Calculated properties

ordered Sn0.375Ge0.375Si0.25 in Pm, Tl-on-Sn substitution (next to 2 Ge, 1 Si and 1 Sn), on 1 of 12 sublattice sites
functional: BLYP
remark: doubtful: it includes the strain energy of another functional's geometry
energy of substitution: 0.94 eV

CuF3 in R-3c, Cd substituting for Cu, 1 in 8
functional: WC
remark: doubtful: it includes the strain energy of another functional's geometry
energy of substitution: -0.82 eV

CdAg2SiS4 in Pmn21, Cl-on-S substitution (site 1 of 3), on 1 of 16 sublattice sites
functional: r²SCAN
energy of substitution: 1.29 eV

Zr6NO in R-3, Se substituting for N, 1 in 4
functional: LDA
remark: doubtful: it includes the strain energy of another functional's geometry
energy of substitution: 3.08 eV

PtBa4O6 in R-3c, Rh-on-Pt substitution, on 1 of 4 sublattice sites
functional: r2SCAN+rVV10
energy of substitution: -0.15 eV

CdIn4As4Se in R3m, Ge substituting for As (site 1 of 4), 1 in 16
functional: HSE
remark: doubtful: it includes the strain energy of another functional's geometry
energy of substitution: 1.75 eV

L12 Ru3Nb in Pm-3m, Ir-on-Ru substitution, on 1 of 24 sublattice sites
functional: HSE
energy of substitution: -0.85 eV

ordered Mg0.5Hg0.25Zn0.25Te in P-4m2, In-on-Zn substitution, on 1 of 4 sublattice sites
functional: BLYP
remark: doubtful: it includes the strain energy of another functional's geometry
energy of substitution: 0.52 eV

Sn4PtIr in P4/mmm, Ni-on-Ir substitution, on 1 of 4 sublattice sites
functional: r²SCAN
energy of substitution: 0.81 eV

D019 Ir3W in P63/mmc, Au-on-Ir substitution, on 1 of 18 sublattice sites
functional: optB86b-vdW
remark: doubtful: it includes the strain energy of another functional's geometry
energy of substitution: 1.78 eV

Sn2TiS2Se4 in P-3m1, Zr-on-Ti substitution, on 1 of 4 sublattice sites
functional: vdW-DF-cx
remark: doubtful: it includes the strain energy of another functional's geometry
energy of substitution: -0.80 eV

SnIn12Ca3 in P4/mmm, Pb-on-In substitution (site 3 of 5), on 1 of 24 sublattice sites
functional: r²SCAN
energy of substitution: 0.02 eV

Sn4Pd3IrCa2 in P-4m2, Bi-on-Sn substitution (site 1 of 3), on 1 of 16 sublattice sites
functional: r²SCAN
energy of substitution: 0.59 eV

AuPt2CaO6 in C2/m, C-on-O substitution (3-fold site), on 1 of 18 sublattice sites
functional: SevenNet-0 (machine-learned potential)
energy of substitution: 3.71 eV

Pt2PdSi4 in R-3m, Ir substituting for Pt, 1 in 8
functional: r2SCAN+SOC
remark: doubtful: it includes the strain energy of another functional's geometry
energy of substitution: -0.12 eV

AlNa3As2 in Ibam, Sn-on-As substitution, on 1 of 16 sublattice sites
functional: r²SCAN
energy of substitution: 2.19 eV

A15 AuTa3, Nb-on-Au substitution, on 1 of 8 sublattice sites
functional: PET-MAD-S 1.6 (machine-learned potential)
energy of substitution: -0.17 eV

A15 SnNb3 in Pm-3n, Ni-on-Sn substitution, on 1 of 8 sublattice sites
functional: r2SCAN+rVV10
energy of substitution: 1.45 eV

Cs2BaCd2Se4 in C2/m, Sb substituting for Se (3-fold site), 1 in 12
functional: GGA-PBEsol
energy of substitution: 2.29 eV

Hf5Te4 in I4/m, Cl-on-Te substitution, on 1 of 12 sublattice sites
functional: GGA-PBEsol
energy of substitution: 0.51 eV

ordered In0.375Ga0.625As0.875Sb0.125 in P1, Al-on-Ga substitution (site 2 of 5), on 1 of 10 sublattice sites
functional: LDA
remark: doubtful: it includes the strain energy of another functional's geometry
energy of substitution: -0.34 eV

ordered Ga0.25Al0.75N in Cc, O-on-N substitution (site 4 of 4), on 1 of 16 sublattice sites
functional: r²SCAN
energy of substitution: -0.36 eV

In6PAs4Sb in P3m1, Mg-on-In substitution (site 4 of 6), on 1 of 18 sublattice sites
functional: GGA-PBEsol
energy of substitution: -0.12 eV

InAu2PdCo in P3m1, Hg-on-In substitution, on 1 of 6 sublattice sites
functional: GGA-PBEsol
energy of substitution: 0.80 eV